First-principles data

compound, case, method, remark, result
isolated S⁰–Se⁰ atom pair, "most stable electronic state found, E = 0 for the dissociated atoms", scalar-relativistic LDA, not checked against measurements, interaction energy (1.1 Å apart) 59.68 eV; interaction energy (1.2 Å apart) 36.62 eV; interaction energy (1.3 Å apart) 20.99 eV; interaction energy (1.4 Å apart) 10.65 eV; interaction energy (1.5 Å apart) 3.954 eV; interaction energy (1.6 Å apart) -0.266 eV
"aqueous cleavage of the In-O bond of In(OH)2(H2O)-OSn(OH)3 (a cluster model of an oxide of In, Ga, Zn or Sn, such as IGZO or ITO) by H3PO4", "explicit solvation by 3 further H2O, 1 mol dm⁻³ etchant, mechanism in which the metal first coordinates the new ligand", ωB97M-V/SMD//B3LYP-D4, "this method missed its lab check; includes the metal's uptake of water; the metal may hold too few waters; forms with a further bridge, which can be much lower, were left out", electronic energy of the reactant complex relative to the separated reactants -173.8 kJ/mol; electronic energy of the first transition state relative to the separated reactants (In-O forms) -177.2 kJ/mol; electronic energy of the intermediate relative to the separated reactants (with the bond whole and a new group other than water on the metal) -226.3 kJ/mol; electronic energy of the second transition state relative to the separated reactants (In-O breaks) -186.5 kJ/mol; electronic energy of the product complex relative to the separated reactants -189.4 kJ/mol
bare Rh(111), "Cl atom (bonded to S; one of 2 alike) of intact adsorbed SOCl2, coverage 1.01 per nm²", PBEsol ΔSCF on r2SCAN+rVV10 geometries, "not checked against measurements; at best metastable, as a reacted form is lower", "core-level Cl 2p3/2 binding-energy shift (relative to Cl bonded to S in gaseous SOCl2, after adding the adsorbate-free surface's work function) -3.53 eV"
amorphous HfO2 with 6.7 F per nm², "Cl atom (in ClMoO2; bonded to Mo) of reacted MoO2Cl2 (split into ClMoO2 (on Hf and O) and Cl (on Hf)), coverage 0.84 per nm²", r2SCAN on r2SCAN+rVV10 geometries, "one small patch, and a learned potential made the glass; the surface is metastable, as it has a lower form; other products may be lower", "Bader charge of Cl (ground state) -0.44 e; Bader charge of Cl (with the core hole, counting its charge) 0.16 e; adsorbate's gain of Bader electrons with the core hole (which overstates the charge transfer) 0.28"